Calculated properties

GeSi3 (Pmmn), (001) surface, 10.9 Å film, hydrogen-capped; EV93; ionization potential 4.7 eV